Task: estimate the DFT (r2SCAN) result for Co5Zn (P-62m).
Answer: zz component of the Zn electric-field-gradient tensor in its principal axis system -0.33 ×10²¹ V/m², EFG asymmetry (Zn) 0.00, absolute value of eQV_zz/h at the zinc nucleus 0.959 MHz and highest Zn NQR frequency 0.288 MHz

Q: What does r2SCAN+rVV10 give for BaSe3 (barium triselenide) (P2_12_12, orthorhombic)?
A: The hole effective mass along the c axis is 0.49 mₑ, the hole eff. mass (b direction) is 0.94 mₑ and the m*_h,a is 5.9 mₑ.